According to optB88-vdW, NbInP$_{2}$I$_{2}$ (space group No. 10) (P = 3 GPa) has a near-Fermi-level density of states (DOS, window half-width ≈ 0.2 eV) of 0.499 states/eV per atom.

According to DFT-PBEsol, ordered PbZr$_{0.5}$Ti$_{0.5}$O$_{3}$ (space group No. 38) (+2% strain applied along the [100] axis) has a longest Pb–neighbour distance in the first coordination sphere of 3.001 Å and a mean lateral strain ε$_{lat}$ of -0.743 %.

According to DFT-PBEsol, PbInMg$_{10}$ (space group No. 189) has a near-Fermi-level density of states (DOS, window half-width ≈ 0.4 eV) of 0.429 states/eV per atom.

According to PET-OMat-S+D3(BJ) (machine-learned potential), AuAgBr$_{2}$ (space group No. 156) has a formation energy per atom of -0.21 eV atom⁻¹.